Calculated properties

When an isolated pair of neutral Nb and Cs atoms (lowest electronic state found, spin-unrestricted) is calculated with scalar-relativistic r2SCAN, the net number of unpaired electrons at 2.4 Å is 6, the net number of unpaired electrons at 2.6 Å is 6 and the net number of unpaired electrons at 2.8 Å is 6.
When a pair of neutral Ar and Mn atoms in vacuum (lowest-lying state found, unrestricted orbitals) is calculated with scalar-relativistic LDA (remark: unlike r2SCAN's), the net number of unpaired electrons at 1.6 Å is 3.
When a pair of neutral B and Nb atoms in vacuum (lowest-lying state found, unrestricted orbitals) is calculated with scalar-relativistic r2SCAN, the net number of unpaired electrons at 0.125 Å is 2, the net number of unpaired electrons at 0.15 Å is 2, the net number of unpaired electrons at 0.2 Å is 2, the net number of unpaired electrons at 0.25 Å is 2, the net number of unpaired electrons at 0.3 Å is 2 and the net number of unpaired electrons at 0.35 Å is 2.
When a pair of neutral Cu and Hg atoms in vacuum (lowest-lying state found, unrestricted orbitals) is calculated with scalar-relativistic ωB97M-V (remark: unlike r2SCAN's), the net number of unpaired electrons at 1 Å is 1.
We ran scalar-relativistic CCSD(T) on a pair of neutral Ti and Zr atoms in vacuum (lowest-lying state found, unrestricted orbitals) (remark: unlike r2SCAN's) and found that its net number of unpaired electrons at 1.2 Å is 2, its net number of unpaired electrons at 1.3 Å is 2, its net number of unpaired electrons at 1.4 Å is 2 and its net number of unpaired electrons at 1.5 Å is 2.
When an isolated pair of neutral Pd atoms (lowest electronic state found, spin-unrestricted) is calculated with scalar-relativistic r2SCAN, the net number of unpaired electrons at 1 Å is 2, the net number of unpaired electrons at 1.1 Å is 4, the net number of unpaired electrons at 1.2 Å is 4, the net number of unpaired electrons at 1.3 Å is 2, the net number of unpaired electrons at 1.4 Å is 2 and the net number of unpaired electrons at 1.5 Å is 0.00.
When a pair of neutral Sc and Cr atoms in vacuum (lowest-lying state found, unrestricted orbitals) is calculated with scalar-relativistic MP2 (remark: less sure, as one determinant describes the pair poorly; unlike r2SCAN's), the net number of unpaired electrons at 1.5 Å is 1 and the net number of unpaired electrons at 1.6 Å is 1.
When a pair of neutral V and Ga atoms in vacuum (lowest-lying state found, unrestricted orbitals) is calculated with scalar-relativistic r2SCAN, the net number of unpaired electrons at 0.25 Å is 2, the net number of unpaired electrons at 0.3 Å is 2, the net number of unpaired electrons at 0.35 Å is 2, the net number of unpaired electrons at 0.4 Å is 2, the net number of unpaired electrons at 0.45 Å is 2 and the net number of unpaired electrons at 0.5 Å is 2.
When a pair of neutral As and Sr atoms in vacuum (lowest-lying state found, unrestricted orbitals) is calculated with scalar-relativistic r2SCAN, the net number of unpaired electrons at 0.8 Å is 1, the net number of unpaired electrons at 0.9 Å is 1, the net number of unpaired electrons at 1 Å is 1, the net number of unpaired electrons at 1.1 Å is 1, the net number of unpaired electrons at 1.2 Å is 1 and the net number of unpaired electrons at 1.3 Å is 1.
When a pair of neutral Ag and Re atoms in vacuum (lowest-lying state found, unrestricted orbitals) is calculated with scalar-relativistic PBE0 (remark: unlike r2SCAN's), the net number of unpaired electrons at 1.4 Å is 2.
We ran scalar-relativistic Hartree-Fock on a pair of neutral Be and Y atoms in vacuum (lowest-lying state found, unrestricted orbitals) (remark: unlike r2SCAN's) and found that its net number of unpaired electrons at 0.3 Å is 5, its net number of unpaired electrons at 1.6 Å is 3, its net number of unpaired electrons at 1.8 Å is 5, its net number of unpaired electrons at 2 Å is 1, its net number of unpaired electrons at 2.2 Å is 1 and its net number of unpaired electrons at 2.4 Å is 1.
We ran scalar-relativistic PBE0 on a pair of neutral Cu and Cd atoms in vacuum (lowest-lying state found, unrestricted orbitals) (remark: unlike r2SCAN's) and found that its net number of unpaired electrons at 0.5 Å is 1 and its net number of unpaired electrons at 0.8 Å is 1.
When a pair of neutral N and K atoms in vacuum (lowest-lying state found, unrestricted orbitals) is calculated with scalar-relativistic r2SCAN, the net number of unpaired electrons at 0.8 Å is 0.00, the net number of unpaired electrons at 0.9 Å is 0.00, the net number of unpaired electrons at 1 Å is 0.00, the net number of unpaired electrons at 1.1 Å is 0.00, the net number of unpaired electrons at 1.2 Å is 0.00 and the net number of unpaired electrons at 1.3 Å is 0.00.
We ran scalar-relativistic r2SCAN on an isolated pair of neutral Cr and Os atoms (lowest electronic state found, spin-unrestricted) and found that its net number of unpaired electrons at 0.3 Å is 4, its net number of unpaired electrons at 0.35 Å is 4, its net number of unpaired electrons at 0.4 Å is 0.00, its net number of unpaired electrons at 0.45 Å is 2, its net number of unpaired electrons at 0.5 Å is 4 and its net number of unpaired electrons at 0.6 Å is 4.
We ran scalar-relativistic Hartree-Fock on a pair of neutral In and Ta atoms in vacuum (lowest-lying state found, unrestricted orbitals) (remark: unlike r2SCAN's) and found that its net number of unpaired electrons at 0.6 Å is 4, its net number of unpaired electrons at 0.8 Å is 4, its net number of unpaired electrons at 0.9 Å is 4 and its net number of unpaired electrons at 1.8 Å is 6.
When a pair of neutral Sc and Ag atoms in vacuum (lowest-lying state found, unrestricted orbitals) is calculated with scalar-relativistic Hartree-Fock (remark: unlike r2SCAN's), the net number of unpaired electrons at 0.45 Å is 2, the net number of unpaired electrons at 0.5 Å is 4 and the net number of unpaired electrons at 0.6 Å is 4.
When a pair of neutral Cd and Bi atoms in vacuum (lowest-lying state found, unrestricted orbitals) is calculated with scalar-relativistic r2SCAN, the net number of unpaired electrons at 1.6 Å is 1, the net number of unpaired electrons at 1.8 Å is 1, the net number of unpaired electrons at 2 Å is 1, the net number of unpaired electrons at 2.2 Å is 1, the net number of unpaired electrons at 2.4 Å is 1 and the net number of unpaired electrons at 2.6 Å is 3.
We ran scalar-relativistic CCSD(T) on an isolated pair of neutral Ar and Cr atoms (lowest electronic state found, spin-unrestricted) (remark: unlike r2SCAN's) and found that its net number of unpaired electrons at 0.7 Å is 0.00 and its net number of unpaired electrons at 1.8 Å is 4.
We ran scalar-relativistic r2SCAN on an isolated pair of neutral Ar and Se atoms (lowest electronic state found, spin-unrestricted) and found that its net number of unpaired electrons at 1.1 Å is 0.00, its net number of unpaired electrons at 1.2 Å is 0.00, its net number of unpaired electrons at 1.3 Å is 0.00, its net number of unpaired electrons at 1.4 Å is 0.00, its net number of unpaired electrons at 1.5 Å is 0.00 and its net number of unpaired electrons at 1.6 Å is 0.00.
When a pair of neutral Co and Ag atoms in vacuum (lowest-lying state found, unrestricted orbitals) is calculated with scalar-relativistic r2SCAN (remark: spin-contaminated, so the true ground state's may differ), the net number of unpaired electrons at 0.5 Å is 0.00, the net number of unpaired electrons at 1 Å is 0.00 and the net number of unpaired electrons at 1.1 Å is 0.00.
We ran scalar-relativistic r2SCAN on a pair of neutral Pd and Pt atoms in vacuum (lowest-lying state found, unrestricted orbitals) and found that its net number of unpaired electrons at 1.3 Å is 4, its net number of unpaired electrons at 1.4 Å is 2, its net number of unpaired electrons at 1.5 Å is 2, its net number of unpaired electrons at 1.6 Å is 2, its net number of unpaired electrons at 1.8 Å is 2 and its net number of unpaired electrons at 2 Å is 2.
When a pair of neutral Co and Te atoms in vacuum (lowest-lying state found, unrestricted orbitals) is calculated with scalar-relativistic r2SCAN, the net number of unpaired electrons at 1.4 Å is 3, the net number of unpaired electrons at 1.5 Å is 3, the net number of unpaired electrons at 1.6 Å is 3, the net number of unpaired electrons at 1.8 Å is 3, the net number of unpaired electrons at 2 Å is 3 and the net number of unpaired electrons at 2.2 Å is 3.
When a pair of neutral Nb and Os atoms in vacuum (lowest-lying state found, unrestricted orbitals) is calculated with scalar-relativistic LDA (remark: unlike r2SCAN's), the net number of unpaired electrons at 0.8 Å is 1.
When a pair of neutral Si and In atoms in vacuum (lowest-lying state found, unrestricted orbitals) is calculated with scalar-relativistic r2SCAN, the net number of unpaired electrons at 0.25 Å is 1, the net number of unpaired electrons at 0.3 Å is 3, the net number of unpaired electrons at 0.35 Å is 1, the net number of unpaired electrons at 0.4 Å is 1, the net number of unpaired electrons at 0.45 Å is 1 and the net number of unpaired electrons at 0.5 Å is 1.